1. Ag4Ba2SrCaBi4 in C2/m: DFT-PBEsol average volume per atom 29.4 Å³/atom
2. C9H7N5 in P-1: r²SCAN+D3(BJ)-ATM CBM effective mass 2.71 m_0